Simulation summary

[DFT-HSE06] monoclinic HfO2 (space group P21/c), Nb on Hf's site next to interstitial F, charge -2, spin 1, about C1 symmetry, nucleus: Hf with 7 O at 2.00 to 2.32 Å, 3.8 Å from the atom with the most spin: ∫(ρ↑ − ρ↓) dV over the atom's Voronoi cell = 0.014 electrons, atomic d spin population ρd (PAW sphere) = 0.013 electrons
[PBEsol on HSE06 geometries] non-crystalline Al₂O₃ layer over a non-crystalline SiO₂ underlayer, O vacancy with added H (charge +3; 0.6 Å into the amorphous Al2O3 from the interface; nearest its centre are H at 0.0 Å, O at 1.0 Å and O at 1.4 Å) in a stack (remark: atoms' shifts narrowly missed their lab check; one small model of the interface; includes a wider rearrangement of the stack; atoms move off their sites; the passivant doesn't stay bonded at the defect): change in O 1s binding energy on introducing the defect (initial-state model, single atom, higher in value of 2 kinds of site 3.2 Å from the defect centre) = 2.09 eV, defect-induced Si 2p BE shift in the initial-state approximation (one atom, 3.2 Å from the defect center) = 1.87 eV, defect-induced O 1s BE shift in the initial-state approximation (one atom, 3.3 Å from the defect center) = 3.50 eV, defect-induced O 1s BE shift in the initial-state approximation (one atom, 3.4 Å from the defect center) = 2.27 eV
[HSE06 ΔSCF on r²SCAN+rVV10 geometries] β-Si₃N₄(101̄0) surface with 4.5 NH₂ and 4.5 NH groups per nm², Zn atom (bonded to 2 C, and to N of the surface) of intact adsorbed ZnEt2, adsorbed at an areal density of 0.76/nm² (remark: not checked against measurements): chemical shift of the Zn 2p3/2 binding energy relative to Zn bonded to 2 C in gaseous ZnEt2 = -2.76 eV
[r²SCAN+rVV10] bare ruthenium (0001) substrate, band of the rock of CH3 bonded to C (mixed with the twist of CH2 bonded to C and Zn; wag of CH2 bonded to C and Zn; the 4th highest in wavenumber of 4 such; 2 modes per cell) at the reacting site after the step ZnEt2 → ZnEt* + Et*, A_cell = 1.0 nm² (remark: such values missed their lab check in r2SCAN+rVV10; the product may have lower forms): intensity-weighted centroid of the harmonic frequencies = 931 cm⁻¹, ν̃_harm with H replaced by ²H = 680 cm⁻¹